We ran PBE+U on Zn2Fe4Rb2O7 (P42/mnm) and found that its formation energy from the elements is -1.5 eV atom⁻¹.